First-principles data

Calculations on matlockite-type BiOI with r²SCAN+D4 yield a formation energy from the elements of -1.08 eV per atom.
With BEEF-vdW, we obtain for ZnHoCsTe3 in Cmcm a formation energy from the elements of -1.11 eV per atom.
With HSE06+D3, we obtain for AlI3 in P21/c a formation energy from the elements of -0.71 eV per atom. Experimentally, it has a formation enthalpy of -302.9 kJ/mol (polycrystal, 298.15 K, solution calorimetry).
Calculations on P-phase NaNbO3 in Pbcm with RPBE yield a formation energy from the elements of -2.36 eV per atom. Experimentally, it has a formation enthalpy of -1315.9 kJ/mol (298 K).